Simulation summary

r2SCAN run on WTiO4 (space group Pmn21), at 6 GPa finished: longest O–X distance (X = first-shell neighbor) = 2.062 Å, volume strain εV = -2.245 %
r2SCAN run on Ba2BiNbO6 (space group Amm2), at 5 GPa (remark: doubtful: the k-mesh, or the interpolation on it, may be too coarse) finished: longest O–X distance (X = first-shell neighbor) = 2.213 Å, volume strain εV = -6.061 %
r2SCAN run on lead hafnium titanium oxide Pb3HfTi2O9 (space group Cmmm), 6 GPa finished: longest O–X distance (X = first-shell neighbor) = 2.052 Å, volume strain εV = -3.076 %
PBEsol run on Te2P2O9 (space group Cc), under uniaxial strain of +1.5% in the [100] direction finished: longest O–X distance (X = first-shell neighbor) = 1.923 Å, mean ε_trans = -0.396 %
r2SCAN run on Ba2CdGeO5 (space group Pmm2) finished: longest O–X distance (X = first-shell neighbor) = 2.207 Å
PBE run on titanium niobium oxide TiNbO4 (space group Cmmm), under uniaxial strain of +3% in the [001] direction finished: longest O–X distance (X = first-shell neighbor) = 2.048 Å, mean ε_trans = -0.972 %
PBE run on chromium manganese oxide CrMnO4 (space group Cmmm), under uniaxial strain of +0.8% in the [001] direction finished: longest O–X distance (X = first-shell neighbor) = 1.914 Å, mean ε_trans = -0.244 %
r2SCAN run on iridium molybdenum oxide IrMoO5 (space group Pmma) finished: longest O–X distance (X = first-shell neighbor) = 2.336 Å
PBE run on tantalum oxide Ta2O5 (space group Pmm2) finished: longest O–X distance (X = first-shell neighbor) = 2.158 Å
PBEsol run on GeSi3O8 (space group Immm), at 2 GPa finished: longest O–X distance (X = first-shell neighbor) = 1.877 Å, volume strain εV = -0.725 %
r2SCAN run on magnesium cadmium zinc oxide Mg2CdZn5O8 (space group Cm), (001)-plane biaxial strain: -1% finished: longest O–X distance (X = first-shell neighbor) = 2.207 Å, strain along the (001) plane normal = 1.149 %
PBE run on lutetium aluminum oxide LuAlO3 (space group C2/m), 6 GPa finished: longest O–X distance (X = first-shell neighbor) = 2.374 Å, volume strain εV = -4.082 %
PBE run on sinoite (Si2N2O), under uniaxial strain of -1% in the [001] direction finished: longest O–X distance (X = first-shell neighbor) = 1.640 Å, mean ε_trans = 0.121 %
r2SCAN run on LaScSi2O7 (space group C2), (010)-plane biaxial strain: +2.4% finished: longest O–X distance (X = first-shell neighbor) = 1.692 Å, strain along the (010) plane normal = -2.471 %
PBEsol run on InGaScAlO6 (space group Cm), (001)-plane biaxial strain: -1.2% finished: longest O–X distance (X = first-shell neighbor) = 2.057 Å, strain along the (001) plane normal = 0.833 %
PBEsol run on monoclinic ZrO2, under uniaxial strain of +2% in the [010] direction finished: longest O–X distance (X = first-shell neighbor) = 2.262 Å, mean ε_trans = -0.923 %
PBE run on lithium gallium aluminum oxide Li2GaAlO4 (space group C2/m), (001)-plane biaxial strain: +1% finished: longest O–X distance (X = first-shell neighbor) = 2.197 Å, strain along the (001) plane normal = -0.645 %
PBEsol run on scandium tantalum oxide ScTaO4 (space group Pnc2), under uniaxial strain of -1.6% in the [001] direction finished: longest O–X distance (X = first-shell neighbor) = 2.138 Å, mean ε_trans = 0.464 %
PBE run on ruthenium manganese oxide Ru3MnO8 (space group C2/m), (001)-plane biaxial strain: +1.5% finished: longest O–X distance (X = first-shell neighbor) = 2.012 Å, strain along the (001) plane normal = -2.097 %
r2SCAN run on barium calcium titanium oxide BaCa2Ti3O9 (space group Cmmm), 1.5 GPa finished: longest O–X distance (X = first-shell neighbor) = 1.967 Å, volume strain εV = -0.773 %
PBEsol run on TiPO4 (space group Cmcm) finished: longest O–X distance (X = first-shell neighbor) = 1.580 Å
PBE run on magnesium cadmium zinc oxide MgCdZn2O4 (space group Amm2), (001)-plane biaxial strain: -2.4% finished: longest O–X distance (X = first-shell neighbor) = 2.240 Å, strain along the (001) plane normal = 2.376 %
r2SCAN run on Nb3VO8 (space group Cmmm) (remark: not the ground state) finished: longest O–X distance (X = first-shell neighbor) = 2.094 Å
r2SCAN run on indium gallium oxide InGaO3 (space group C2/m), 16 GPa finished: longest O–X distance (X = first-shell neighbor) = 2.305 Å, volume strain εV = -8.592 %
r2SCAN run on hafnium zirconium titanium oxide Hf2ZrTiO8 (space group Cm), 4 GPa finished: longest O–X distance (X = first-shell neighbor) = 2.178 Å, volume strain εV = -1.994 %
PBEsol run on ruthenium tungsten oxide RuWO5 (space group Amm2), (100)-plane biaxial strain: +1.5% finished: longest O–X distance (X = first-shell neighbor) = 2.106 Å, strain along the (100) plane normal = -0.158 %
PBE run on gallium aluminum oxide GaAlO3 (space group Cm), (001)-plane biaxial strain: -2% finished: longest O–X distance (X = first-shell neighbor) = 2.051 Å, strain along the (001) plane normal = 1.211 %
PBE run on scandium niobium oxide ScNbO4 (space group Cmmm), under uniaxial strain of +1.5% in the [010] direction finished: longest O–X distance (X = first-shell neighbor) = 2.211 Å, mean ε_trans = -0.172 %
PBEsol run on hafnium tin oxide HfSn3O8 (space group Pmmm), 4.5 GPa finished: longest O–X distance (X = first-shell neighbor) = 2.197 Å, volume strain εV = -1.897 %
PBE run on Na4B2O5 (space group C2/c), (100)-plane biaxial strain: -1% finished: longest O–X distance (X = first-shell neighbor) = 1.450 Å, strain along the (100) plane normal = 0.734 %
r2SCAN run on pseudobrookite-type MgTi2O5, (100)-plane biaxial strain: +1% finished: longest O–X distance (X = first-shell neighbor) = 2.220 Å, strain along the (100) plane normal = -0.802 %
PBEsol run on SnGeSi2O8 (space group Cmmm), 15 GPa finished: longest O–X distance (X = first-shell neighbor) = 2.170 Å, volume strain εV = -5.199 %